r2SCAN+U predicts that V₃Ti₂Li₃O₁₀ [C2/m, No. 12] has an E_f of -2.71 eV atom⁻¹. r2SCAN+rVV10 predicts that CdAlAsSe [R3m] has an E_f of -0.66 eV atom⁻¹. r²SCAN predicts that RhZrSi₂ [Pnma, No. 62] has an E_f of -0.86 eV atom⁻¹. r2SCAN+rVV10 predicts that SrEu2Zn [P4/mmm] has an E_f of -0.12 eV atom⁻¹. r²SCAN gives BYNO [Fm3̄m, No. 225] an E_f of -3.40 eV atom⁻¹. r2SCAN+rVV10 predicts that Sn₃La₁₀Sb₃ [P6̄2m, No. 189] has an E_f of -1.02 eV atom⁻¹. r²SCAN gives Ga₂Mg₂BaN₄ [P4/m, No. 83] an E_f of -0.80 eV atom⁻¹. PBEsol predicts that AlPd₃Ca₂ [R3̄m, No. 166] has an E_f of -0.80 eV atom⁻¹. r2SCAN+rVV10 predicts that trigonal GST-427 has an E_f of -0.07 eV atom⁻¹. Measurements on Ge4Sb2Te7 (R-3m) find a formation enthalpy of -134.9 kJ/mol (layered tetradymite-like, 298 K, silver-saturated, extrapolated from 455-505 K, EMF of galvanic cells). r²SCAN gives Sn₂IrCa₂ [C2/m, No. 12] an E_f of -0.69 eV atom⁻¹. r2SCANh gives SnMg₁₅Se₈S₈ [Fmm2, No. 42] an E_f of -1.48 eV atom⁻¹. PBEsol gives dizirconium carbide [P3̄m1, No. 164] an E_f of -0.64 eV atom⁻¹.